Calculated properties

## non-crystalline Ga-Zn oxide of metal composition Ga:Zn = 1:1, Ga atom (bonded to 4 O; 3.44 Å from the defect) at an O vacancy holding one H (charge -1; as H on metal; the missing O was bonded to 2 Ga and 2 Zn; nearest metals Zn at 1.9 Å, Ga at 2.1 Å, Ga at 2.1 Å, Zn at 2.2 Å and Zn at 3.2 Å)
DFT (r2SCAN) results
remark: such values missed their lab check; a learned potential made the glass; metals trap two of the electrons, and in HSE06 such forms are almost never as stable as charge +1
quadrupole interaction constant C_Q of the ⁷¹Ga nucleus: 16.0 MHz
ηQ: 0.51